Simulation summary

We ran r²SCAN on Y3Th2Sn3 (space group P63/mcm) and found that its ΔE<sub>f</sub> is -0.70 eV/atom.
We ran r²SCAN on NaSn<sub>2</sub>Sb<sub>2</sub> (space group R-3m) and found that its ΔE<sub>f</sub> is -0.20 eV/atom.
When PdHf<sub>7</sub>O<sub>16</sub> (space group C2/c) is calculated with r²SCAN, the ΔE<sub>f</sub> is -3.33 eV/atom.
When Os<sub>4</sub>GeSi<sub>3</sub> (space group R3) is calculated with r²SCAN, the ΔE<sub>f</sub> is -0.24 eV/atom.
When BaV<sub>2</sub>TeO<sub>8</sub> (space group P2<sub>1</sub>/c) is calculated with r²SCAN, the ΔE<sub>f</sub> is -2.40 eV/atom.
We ran r2SCAN+rVV10 on InBH<sub>4</sub> (space group F-43m) and found that its ΔE<sub>f</sub> is 0.03 eV/atom.
We ran r2SCAN+rVV10 on Cs<sub>2</sub>HfSb<sub>2</sub> (space group Ibam) and found that its ΔE<sub>f</sub> is -0.63 eV/atom.
We ran r²SCAN on Ca2Mg3Au9 (space group C222) and found that its ΔE<sub>f</sub> is -0.63 eV/atom.
We ran r²SCAN on Li<sub>8</sub>ZnBe<sub>7</sub>O<sub>12</sub> (space group P1) and found that its ΔE<sub>f</sub> is -2.42 eV/atom.
We ran r2SCAN+rVV10 on Ti<sub>2</sub>Si<sub>3</sub>Se (space group Cmcm) and found that its ΔE<sub>f</sub> is -0.77 eV/atom.
We ran HSE06+D3 on Cu2BeSiTe4 (space group I-42m) and found that its ΔE<sub>f</sub> is -0.18 eV/atom.
When K<sub>3</sub>IrO<sub>5</sub> (space group Immm) is calculated with r²SCAN, the ΔE<sub>f</sub> is -1.27 eV/atom.